1. amorphous Y2O3 network, reaction Y-O + HF → Y-F + H-O of one molecule with one Y-O bond, at one 2.21 Å bond picked as typical, with the attacked Y bonded to 6 O, and the leaving O to 4 Y at angles of 94°, 106° and 132° to the bond, in the product: r²SCAN+rVV10 (remark: a learned potential made the glass; other bonds change too; the molecule falls apart with no barrier; the attacked bond doesn't fully break) interatomic distance from the attacked Y center to the leaving-group O 2.37 Å, separation between the Y under attack and the incoming molecule's F 2.46 Å, F–H distance (F from the molecule, H the transferred atom) 3.55 Å, distance between the leaving-group oxygen and the transferring hydrogen 0.98 Å